r²SCAN gives defect complex of Sn_Ga and H near the interface of amorphous HfO2 on amorphous InGa3Zn2O8 (1.2 Å from interface 1 on the amorphous InGa3Zn2O8 side) (remark: one site in one model; one charge is only metastable; includes a wider rearrangement of the stack; its depth differs with its charge; the same calculation in HSE06 missed its lab check) a +2/0 trap level above the valence band edge of amorphous InGa3Zn2O8 of 2.78 eV. HSE06 gives Ga interstitial near the amorphous Al2O3/amorphous InGa3Zn2O8 interface (interface 1, 1.8 Å into a-InGa3Zn2O8, charge +3: bonded to 4 O, charge +1: bonded to 3 O + 1 Zn) (remark: one site in one model; a metastable level; the glass itself may hold the carrier; includes a wider rearrangement of the stack; not converged with the cell's size; this method missed its lab check) a +2/+1 trap level above the valence band edge of amorphous InGa3Zn2O8 of 2.24 eV, a depth of the (+2/+1) defect level below the conduction band edge of amorphous InGa3Zn2O8 of 0.62 eV, a +2/+1 trap level above the valence band edge of amorphous Al2O3 of 1.99 eV and a depth of the (+2/+1) defect level below the conduction band edge of amorphous Al2O3 of 3.45 eV.